| formula | space group | system | functional | nearest-neighbour H–Sb distance, charge state +1 [angstrom] | nearest-neighbour H–Al distance, charge state -1 [angstrom] |
|---|---|---|---|---|---|
| tetragonal ordered Ga0.5Al0.5Sb | P-4m2 | point defect H_i, atomically ordered alloy | r²SCAN+rVV10 | 1.74 | 1.81 |